First-principles data

HSE06 gives SnSi3 [P-3m1, No. 164] a calculated band gap of 0.5 eV.